According to r²SCAN+rVV10, intact Si–O bond near the amorphous SiO2/amorphous InGaZnO4 interface (0.1 Å into the amorphous InGaZnO4 from interface 2, total charge 0, reaction: Si-O + H2O → Si-OH + H-O) (remark: one path at one site in one model; not checked against measurements) has an initial-state energy relative to the isolated neutral site and gas-phase H2O of -0.03 eV and a relative energy of the transition state (zero: separated neutral site and H2O gas molecule) of 1.53 eV.
At the r²SCAN+rVV10 level, V_O near the SiO2/4H-SiC interface, polar (0001) and (000-1) faces (0.4 Å into the amorphous SiO2 from interface 2, the C face, (000-1), of 4H-SiC against SiO2, total charge 0, reaction: Si-C + H2O → Si-OH + H-C) (remark: one path at one site in one model; not checked against measurements) shows an initial-state energy relative to the isolated neutral site and gas-phase H2O of 0.75 eV, a relative energy of the transition state (zero: separated neutral site and H2O gas molecule) of 0.96 eV and an energy of the final state with respect to the neutral site plus free H2O of -2.15 eV.
At the RPBE level, a regular Ga-O bond near the interface of amorphous Al2O3 on amorphous In3GaZn2O8 (0.4 Å into the amorphous Al2O3 from interface 1, total charge 0, reaction: Ga-O + H2O → Ga-OH + H-O) (remark: one path at one site in one model; may include a change elsewhere in the stack; not checked against measurements) shows an initial-state energy relative to the isolated neutral site and gas-phase H2O of 0.77 eV and a relative energy of the transition state (zero: separated neutral site and H2O gas molecule) of 1.79 eV.
According to HISS, a regular Si-N bond near the interface of nitrided SiO2 on Si(001) (1.5 Å into the amorphous SiO2 from interface 1, total charge 0, reaction: Si-N + H2O → Si-OH + H-N) (remark: one path at one site in one model; not checked against measurements) has an initial-state energy relative to the isolated neutral site and gas-phase H2O of 0.65 eV, a relative energy of the transition state (zero: separated neutral site and H2O gas molecule) of 2.00 eV and an energy of the final state with respect to the neutral site plus free H2O of 0.85 eV.
At the r²SCAN+rVV10 level, a regular Si-O bond near the interface of monoclinic HfO2(001) on amorphous SiO2 (0.6 Å into the amorphous SiO2 from interface 1, total charge 0, reaction: Si-O + H2O → Si-OH + H-O) (remark: one path at one site in one model; the bonds that change differ from those named; not checked against measurements) shows an initial-state energy relative to the isolated neutral site and gas-phase H2O of -0.58 eV, a relative energy of the transition state (zero: separated neutral site and H2O gas molecule) of 0.82 eV and an energy of the final state with respect to the neutral site plus free H2O of -0.55 eV.